| formula | system | functional | remark | monolayer height, measured from the uncoated surface's highest atom to the molecules' highest atom with H omitted [Å] |
|---|---|---|---|---|
| hydroxylated monoclinic HfO₂ (1̄11) carrying terminal OH at 2.3 nm⁻² and bridging OH at 2.3 nm⁻² | ordered monolayer of the aminosilane C8H21NSi (O-H* + R-SiMe2(NMe2) → O-SiMe2R* + HNMe2, R = butyl), coverage 2.29 molecules nm⁻², 1 per surface cell | rev-vdW-DF2 | this kind of calculation missed its lab check | 4.4 |
| bare (101)-oriented anatase TiO₂ substrate | ordered monolayer of the thiol C11H25NS (R-SH → RS* + H*, R = 11-aminoundecyl, H* on a surface anion), coverage 2.58 molecules nm⁻², 1 per surface cell | rev-vdW-DF2 | this kind of calculation missed its lab check; protons moved, so the layer isn't quite the equation's product | 8.5 |